Computed values

crystal; symmetry; system; method; remark; result
beta-Ga2O3; -; substitutional Ni on the Ga site (Ni_Ga), Ga site, CN = 6 (O), d_avg = 2.00 Å, M = 1 μB (q = 0), 2 μB (q = -1); HISS; "a lower electronic state was found; the host also self-traps holes; such values missed their lab check"; emission linewidth at 0 K for hole capture by the -1 charge state 0.54 eV
3C-SiC; F-43m; Si vacancy (V_Si), M_tot = 1 μ_B at q = +1, M_tot = 0 μ_B at q = 0; DFT-HSE06; "the same atoms are lower as another defect; may be a broken-symmetry spin state; the spin is unsure; such values missed their lab check"; photoluminescence linewidth at 0 K for recombination of a conduction-band electron with the defect in charge state +1 0.35 eV